Crystal  Symmetry  Theory  Surface energy [J/m^2]
Cu3GeO4(10-1) slab  C2/m  r2SCAN  0.82